Ru(cyclo[C(CH2CH2)CHCHCHCH])(dmpd) adsorbed on Ru(10-11), dmpd: 2,4-dimethylpentadienyl by rev-vdW-DF2 -> net QTAIM charge on the adsorbate -0.87 e, work-function difference between the surface with and without the adsorbate, one adsorbate per 1.59 nm² -1.13 eV, wavenumber of the stiffest harmonic adsorbate mode 3102 cm^-1
CF3C(O)2CHC(CF3)O adsorbed on the Ir (211) facet by rev-vdW-DF2 -> net QTAIM charge on the adsorbate -1.38 e, work-function difference between the surface with and without the adsorbate, one adsorbate per 1.82 nm² 0.55 eV, wavenumber of the stiffest harmonic adsorbate mode 2999 cm^-1